Simulation summary

When Ba₂CeRuO₆ (space group Fm-3m) is calculated with SevenNet-0 (machine-learned potential), the min. optical phonon freq. at Γ (imag. as negative) is 37.48 cm-1. When CuAl (space group P-6m2) is calculated with EAM (force field), the min. optical phonon freq. at Γ (imag. as negative) is 158.6 cm-1. We ran PET-OMAD-S (machine-learned potential) on HfSi₂CGe₂ (space group Cm) and found that its min. optical phonon freq. at Γ (imag. as negative) is 52.83 cm-1. When α-cristobalite SiO2 (space group P41212) (-2% uniaxial strain along [001]) is calculated with non-SCC DFTB (tight binding), the min. optical phonon freq. at Γ (imag. as negative) is 48.00 cm-1. When HfGe₂SiO₈ (space group Pmmm) is calculated with PBEsol, the min. optical phonon freq. at Γ (imag. as negative) is 90.43 cm-1. We ran MACE-MPA-0 (machine-learned potential) on WSi₃O₈ (space group Pmm2) and found that its min. optical phonon freq. at Γ (imag. as negative) is 100.3 cm-1. When TiAl (space group P-6m2) is calculated with PBEsol, the min. optical phonon freq. at Γ (imag. as negative) is 183.0 cm-1. We ran SevenNet-l3i5 (machine-learned potential) on Ta₃NbIr₄ (space group I4/mmm) and found that its min. optical phonon freq. at Γ (imag. as negative) is 56.48 cm-1. We ran PBE on GaAl₂BN₄ (space group P3m1) and found that its min. optical phonon freq. at Γ (imag. as negative) is 127.6 cm-1 and its relative permittivity ε_r (electronic contribution, averaged over directions) is 5.032. When InGaO₃ II is calculated with PBEsol, the min. optical phonon freq. at Γ (imag. as negative) is 83.14 cm-1. We ran LDA on BN (space group P-6m2) (uniaxial [11-20] strain of +0.5%) and found that its min. optical phonon freq. at Γ (imag. as negative) is 59.38 cm-1. We ran MACE-MPA-0 (machine-learned potential) on PtIr₃Ge₂Si₂ (space group Amm2) and found that its min. optical phonon freq. at Γ (imag. as negative) is 57.18 cm-1. We ran GFN1-xTB (tight binding) on AgCuCl₂ (space group P3m1) and found that its min. optical phonon freq. at Γ (imag. as negative) is 40.95 cm-1. We ran MACE-MPA-0 (machine-learned potential) on Cu₃Au₅ (space group I4/mmm) and found that its min. optical phonon freq. at Γ (imag. as negative) is 23.78 cm-1. When ThCoZn₄ (space group Cmcm) is calculated with PET-OMat-S (machine-learned potential), the min. optical phonon freq. at Γ (imag. as negative) is 37.76 cm-1. When TiPd2Cd (space group P4/mmm) is calculated with PBEsol, the min. optical phonon freq. at Γ (imag. as negative) is 99.11 cm-1. We ran r²SCAN+rVV10 on InGa₃TeSe₃ (space group P3m1) (+1.5% (0001) biaxial strain) and found that its min. optical phonon freq. at Γ (imag. as negative) is 17.99 cm-1. When LiTaO₃ (space group R-3c) is calculated with SevenNet-l3i5 (machine-learned potential), the min. optical phonon freq. at Γ (imag. as negative) is -149.0 cm-1. We ran MACE-MPA-0 (machine-learned potential) on CoPdMn (space group P-3m1) (remark: not the ground state) and found that its min. optical phonon freq. at Γ (imag. as negative) is 51.99 cm-1. We ran PET-OMAD-S+D3(BJ) (machine-learned potential) on SnGeS₂Se₂ (space group Pm) (uniaxial [001] strain of +0.8%) and found that its min. optical phonon freq. at Γ (imag. as negative) is 79.49 cm-1. When MnInO₃ (space group R3m) is calculated with CHGNet 0.3.0 (machine-learned potential) (remark: not the ground state), the min. optical phonon freq. at Γ (imag. as negative) is 124.5 cm-1. When Si₃C₅ (space group P-43m) (-2.25% (001) biaxial strain) is calculated with PBE+D3, the min. optical phonon freq. at Γ (imag. as negative) is 387.2 cm-1. We ran SevenNet-l3i5 (machine-learned potential) on Na2PbO2 (space group C2/c) and found that its min. optical phonon freq. at Γ (imag. as negative) is -97.92 cm-1. We ran MACE-MPA-0 (machine-learned potential) on Ru4SnSi3 (space group R3) and found that its min. optical phonon freq. at Γ (imag. as negative) is 117.6 cm-1. We ran PET-OMat-S (machine-learned potential) on Hf₂TiNbN₄ (space group Pmmm) and found that its min. optical phonon freq. at Γ (imag. as negative) is 97.42 cm-1. We ran PET-OMAD-S (machine-learned potential) on Mg4PBr5 (space group P-62m) and found that its min. optical phonon freq. at Γ (imag. as negative) is 41.28 cm-1. When InGaAl2O6 (space group Cm) (-3% biaxial strain in the (010) plane, other dimensions held) is calculated with SevenNet-0 (machine-learned potential), the min. optical phonon freq. at Γ (imag. as negative) is 92.42 cm-1. We ran SevenNet-0 (machine-learned potential) on LuPb₂AsS₆ (space group P4/mmm) and found that its min. optical phonon freq. at Γ (imag. as negative) is -231.6 cm-1. We ran MACE-MPA-0+D3(BJ) (machine-learned potential) on GeHf2O6 (space group C2) and found that its min. optical phonon freq. at Γ (imag. as negative) is 93.12 cm-1. We ran LDA on Cd2Ga2O5 (space group P-3m1) and found that its min. optical phonon freq. at Γ (imag. as negative) is 50.48 cm-1. When Th₂BiO₂I (space group P4mm) is calculated with MACE-MPA-0 (machine-learned potential), the min. optical phonon freq. at Γ (imag. as negative) is 74.76 cm-1. We ran EAM (force field) on PtFe₄ (space group I4/mmm) and found that its min. optical phonon freq. at Γ (imag. as negative) is 122.8 cm-1.